At the r2SCAN meta-GGA level, Be_Au in CuAu3 [Pm-3m] (site fraction 1/24) shows a lattice parameter along the a axis of 3.994 Å, an average bond length at the dopant site (12 nearest neighbors) of 2.749 Å and a change in cell volume per atom of -1.378 %.
According to mBEEF, Bi2SnMg(110) surface [I-42d] (t_film = 14.2 Å) has a valence band maximum below the vacuum level of 4.71 eV.
At the DFT (PBEsol) level, P_O in CaO [P63/mmc] (site fraction 1/16) shows a net spin magnetic moment per cell of 1 μ_B and a highest spin magnetic moment among all atomic sites of 0.512 μ_B.
At the HISS level, InMg2NaSe4(100) surface [I-42m] (t_film = 15.6 Å) shows a calculated E_gap of 2.39 eV.
According to PBEsol+DMFT, cubic MnTlCl3 has a maximum long-time d-shell magnetic moment in the paramagnetic phase of 4.844 μ_B and a maximum short-time (τ = 0) d-shell moment of 4.859 μ_B.
At the HSE06 hybrid DFT level, neutral H_i in Co3LuB2 [P6/mmm] (relative to the pure elements, supercell of 36 atoms) (remark: doubtful: it includes the strain energy of another functional's geometry) shows a defect formation enthalpy ΔH_f of -0.09 eV.
According to r2SCAN meta-GGA, Ga_Al in AlCuNi2 [I4/mmm] (site fraction 1/8) has a DOS within ~0.4 eV of E_F of 0.375 states/eV per atom.
At the GFN1-xTB (tight binding) level, AlGa2AsP2 [C2] (remark: doubtful: it relaxed to a cell whose proportions differ from the given one's by over 8%) shows a volume of 18.3 Å³/atom.
According to DFT (PBEsol), orthorhombic VBaS3(110) surface (t_film = 11.5 Å) has a surface energy per unit area of 0.34 J m-2.
At the HSEsol+SOC level, MgCaGe(001) surface [Pnma] (t_film = 12.4 Å) shows an electron affinity (EA) of 2.32 eV.
At the r2SCANh level, neutral V_In (site 8 of 8) in ordered InP0.375As0.25Sb0.375 [Cm] (48-site supercell) (remark: doubtful: the moment doesn't fit the electron count, so bands are partly filled on this k-mesh) shows a calculated electronic gap between occupied and empty levels of 0.000 eV, a net spin magnetic moment per cell of 1.5 μ_B and a highest spin magnetic moment among all atomic sites of 0.251 μ_B.
According to r2SCAN meta-GGA, ordered CdS0.2Te0.8 [Cm] has a lattice parameter along the a axis of 7.877 Å, a lattice parameter b of 4.548 Å and a c-axis lattice parameter of 18.75 Å.